α-cristobalite SiO2(101) with 4.9 single silanols per nm², reaction O-SiMe3* + SiCl4 → O-SiCl3* + SiMe3Cl (inhibitor's displacement; following O-H* + SiMe3(NMe2) → O-SiMe3* + HNMe2; the grafted Si is bonded to one O of the surface), 1.63 nm² cell / r²SCAN+rVV10 / zero-point correction to E_a from the adsorbed state 0.03 eV / ZPE contribution to the saddle-point energy relative to the separated reactants 0.04 eV / zero-point correction to E_ads before reaction 0.02 eV / ZPE contribution to the overall reaction energy, with reactants and products both at infinite separation 0.00 eV
Si(001)-(2×1), bare except at the reaction site, reaction SiH2Cl* → SiHCl* + H* (decomposition of an adsorbed fragment; the group's H moves to a surface Si atom that is three or more bonds from its site, and its Si atom bonds to a surface Si atom that is two bonds from its site) at the two atoms of one dimer (Si-SiH2Cl and Ge-Cl), lateral cell area of 2.36 nm² / r²SCAN+rVV10 (remark: a bare dimer is flat rather than buckled in some state; its electronic state is in doubt) / ZPE correction to the barrier -0.10 eV
chlorine-passivated (2×1) reconstruction of the silicon (001) surface, outside the reaction site, reaction BH3(g) → BH2* + H* (dissociative adsorption) at the two atoms of one dimer (bare Si and bare Si), lateral cell area of 2.36 nm² / r²SCAN+rVV10 (remark: the saddle covers only a later part of the step) / zero point energy correction to the activation barrier from the path's start -0.04 eV / ZPE contribution to the saddle-point energy relative to the separated reactants 0.06 eV
Si(001)-(2×1)-H surface, one C atom located just below the surface reaction site, reaction H* + H* → H2(g) (recombinative desorption) at the two atoms of one dimer (Si-H and Si-H), lateral cell area of 2.36 nm² / r²SCAN+rVV10 / ZPE correction to the barrier -0.10 eV / ΔZPE of reaction (to separated products) -0.17 eV